formula, symmetry, functional, perceptual lightness L*, CIE 1976 a* coordinate, CIELAB b*, chroma (C*ab)
BaNi₂Zn, "Pmma, no. 51", r²SCAN, 77, 1, 1, 2
As₁₆Te₃, "R3̄m, no. 166", r2SCAN+rVV10, 82, 1, -4, 4
η-Hf₃N₂, -, r²SCAN, 76, 1, 5, 5
BaMg₅Ag₂, "Immm, no. 71", r²SCAN, 89, 0.00, 3, 3